1. Y2ScPt2 [R-3]: DFT-r2SCAN mass density 8.85 g/cm^3, energy above the lowest-energy combination of other phases 31 meV/atom, cohesive energy of the solid 5.87 eV atom⁻¹, total density of states (TDOS) at EF 0.96 per eV per atom
2. Zr2N2Te [P-3m1]: r2SCAN+rVV10 mass density 6.75 g/cm^3, energy above the lowest-energy combination of other phases 6 meV/atom, cohesive energy of the solid 6.51 eV atom⁻¹, total density of states (TDOS) at EF 0.11 per eV per atom
3. Ca6Mg7Pt16 [Fm-3m]: DFT-r2SCAN mass density 11.03 g/cm^3, cohesive energy of the solid 4.79 eV atom⁻¹, total density of states (TDOS) at EF 0.31 per eV per atom
4. CsScTe4 [P4/nbm]: r2SCAN+rVV10 mass density 5.47 g/cm^3, energy above the lowest-energy combination of other phases 27 meV/atom, cohesive energy of the solid 3.47 eV atom⁻¹
5. SnGe2 [P-3m1]: DFT-r2SCAN mass density 5.44 g/cm^3, energy above the lowest-energy combination of other phases 58 meV/atom, cohesive energy of the solid 3.62 eV atom⁻¹, total density of states (TDOS) at EF 0.05 per eV per atom
6. Ti8C7N [Fm-3m]: DFT-r2SCAN mass density 4.97 g/cm^3, energy above the lowest-energy combination of other phases -4 meV/atom, cohesive energy of the solid 7.10 eV atom⁻¹, total density of states (TDOS) at EF 0.16 per eV per atom
7. Ba4ZrW2O12 [R-3m]: DFT-r2SCAN mass density 7.00 g/cm^3, energy above the lowest-energy combination of other phases 24 meV/atom, cohesive energy of the solid 6.43 eV atom⁻¹
8. Ti4Os5Ge [P4/m]: DFT-r2SCAN mass density 13.98 g/cm^3, energy above the lowest-energy combination of other phases 22 meV/atom, cohesive energy of the solid 6.97 eV atom⁻¹, total density of states (TDOS) at EF 0.11 per eV per atom
9. CoPd2Sn3Te3 [Pca2_1]: DFT-r2SCAN mass density 8.20 g/cm^3, energy above the lowest-energy combination of other phases 48 meV/atom, cohesive energy of the solid 3.59 eV atom⁻¹, total density of states (TDOS) at EF 0.29 per eV per atom
10. Ga2Sb4O9 [P-42_1c]: r2SCAN+rVV10 mass density 6.43 g/cm^3, energy above the lowest-energy combination of other phases 54 meV/atom, cohesive energy of the solid 4.45 eV atom⁻¹
11. ScCo8Ru8InAl14 [P-4m2]: DFT-r2SCAN mass density 7.35 g/cm^3, energy above the lowest-energy combination of other phases 27 meV/atom, cohesive energy of the solid 5.11 eV atom⁻¹, total density of states (TDOS) at EF 0.30 per eV per atom
12. Mo2Ru5Zn3 [Cmcm]: DFT-r2SCAN mass density 10.60 g/cm^3, energy above the lowest-energy combination of other phases 92 meV/atom, cohesive energy of the solid 4.74 eV atom⁻¹, total density of states (TDOS) at EF 0.68 per eV per atom
13. ordered Mg0.5Zn0.5As [C2/m]: r2SCAN+rVV10 mass density 5.01 g/cm^3, energy above the lowest-energy combination of other phases 121 meV/atom, cohesive energy of the solid 2.74 eV atom⁻¹, total density of states (TDOS) at EF 0.07 per eV per atom
14. Zn19Sn(CN2)20 [P1]: DFT-r2SCAN mass density 3.40 g/cm^3, energy above the lowest-energy combination of other phases 17 meV/atom, cohesive energy of the solid 4.81 eV atom⁻¹
15. Tb2FeSi2 [C2/m]: DFT-r2SCAN mass density 7.30 g/cm^3, total density of states (TDOS) at EF 0.45 per eV per atom
16. Ca2Al2Ge2Te [P6_3/mmc]: DFT-r2SCAN mass density 3.95 g/cm^3, energy above the lowest-energy combination of other phases 30 meV/atom, cohesive energy of the solid 3.92 eV atom⁻¹